Simulation summary

| Compound | Case | Theory | Remark | ⁷¹Ga quadrupolar coupling constant C_Q [MHz] |
|---|---|---|---|---|
| low-density amorphous InGaZnO4 (5.53 g/cm³) | Ga atom (bonded to 4 O; 3.96 Å from the defect) at an O vacancy holding two H (charge 0; as two H on metals; the missing O was bonded to 3 In and 1 Ga; nearest metals Ga at 1.9 Å, In at 2.3 Å, In at 2.4 Å, In at 2.8 Å and In at 3.6 Å) | HSE06 on r²SCAN geometries | such values missed their lab check; a learned potential made the glass; includes a lasting rearrangement of the glass | 11.3 |